DFT results

compound	symmetry	case	functional	result
Br6 Co1 Cs2 Sc1	P-3m1, #164	neutral Br vacancy (V(Br)), 30-atom simulation cell, with respect to the elemental phases	SevenNet-0 (machine-learned potential)	E_form 2.7 eV
F2 Na1 O2 V1	P2_1, #4	K atom occupying a Na lattice site (K(Na)), on 1 of 4 sublattice sites	r2SCAN+rVV10	calculated largest spacing between adjacent energy levels near the Fermi level 2.693 eV; calculated ε(lowest unoccupied) − ε(highest occupied) 2.693 eV